Calculated properties

Within PBEsol, CoV$_{2}$O$_{6}$ (space group C2/m, No. 12) is found to have a ⟨d$_{NN}$⟩ (Co site, 4-fold coordination) of 1.990 Å.